DFT results

r2SCAN molecular dynamics gives the recoil ejection of Mo from the surface of N-modified Mo(100) (7.6 N nm⁻² added to the bare surface) (Mo launched straight out along the surface normal, E_recoil = 7.991 eV, 9×Mo-Mo + 4×Mo-N bonds, 0.35 Å under the highest atom, A = 0.79 nm², T = 0 K, one run) a mag. moment on the Mo (atomic spheres, 155.66 fs) of 4.53 Bohr magnetons and a mag. moment on the Mo (atomic spheres, 197.76 fs) of 4.55 Bohr magnetons.